First-principles data

orthorhombic InPt2Sn (space group Pmmn, no. 59) by r²SCAN => Pt–Sn nearest-neighbor distance 2.72 angstrom, Pt–In nearest-neighbor distance 2.77 angstrom
cubic GaMg23Y6 (space group Fm-3m, no. 225) by r²SCAN => unscreened plasma frequency 2.47 eV, square root of the mean-square Fermi velocity 3.49 ×10⁵ m/s, electrical resistivity times electron MFP 30.8 ×10⁻¹⁶ Ω m²